{"compound": "pristine Cu(111)", "system": "HfCl4 adsorbed on a full inhibitor layer of pyridine (bound by pyridine → C5H4N* + ½ H2; 4.7 per nm²), less one molecule per cell,, in-plane cell area 1.48 nm²", "method": "r2SCAN+rVV10", "remark": "it binds more strongly between the inhibitors", "shortest hafnium–carbon distance, from the molecule to an inhibitor [Å]": 2.66, "z-position of the precursor Hf relative to the top heavy atom of the undisturbed layer [Å]": 1.2, "Q_Bader(adsorbate) [e]": -0.14}
{"compound": "bare C54-TiSi2(001)", "system": "HfCl4 adsorbed on a full inhibitor layer of aniline (bound by aniline → C6H6N* + H*; 4.5 per nm²), less one molecule per cell,, 1.57 nm² cell", "method": "r2SCAN+rVV10", "remark": "the slab has a lower form", "shortest hafnium–carbon distance, from the molecule to an inhibitor [Å]": 2.46, "shortest adsorbate–surface Cl–Ti distance (Cl of the adsorbate, Ti of the surface) [Å]": 2.58, "z-position of the precursor Hf relative to the top heavy atom of the undisturbed layer [Å]": -1.3, "Q_Bader(adsorbate) [e]": -0.14}
{"compound": "bare W(110)", "system": "HfCl4 adsorbed on a full inhibitor layer of pyridine (bound by pyridine → C5H4N* + ½ H2; 4.7 per nm²), less one molecule per cell,, 1.48 nm² cell", "method": "r2SCAN+rVV10", "remark": "the inhibitors move aside, over an unknown barrier", "shortest hafnium–carbon distance, from the molecule to an inhibitor [Å]": 2.54, "shortest adsorbate–surface Cl–W distance (Cl of the adsorbate, W of the surface) [Å]": 2.50, "shortest hafnium–nitrogen distance, from the molecule to an inhibitor [Å]": 2.14, "z-position of the precursor Hf relative to the top heavy atom of the undisturbed layer [Å]": -0.6, "Q_Bader(adsorbate) [e]": -0.23}